Computed values

crystal; system; method; density of states within about 0.2 eV of the Fermi level [states/eV per atom]
B1 YBi; (1 1 0) surface, film thickness 6.6 Å; r2SCAN; 0.352